At the r2SCAN level, Ge9C (No. 160) shows a cell length a of 3.884 Å, a unit-cell parameter c of 47.56 Å, a ρ_calc of 5.338 g/cm³, a mean NN distance of 2.314 Å, a smallest first-neighbour distance of germanium of 1.987 Å and a first-shell Ge bond distance (max.) of 2.456 Å.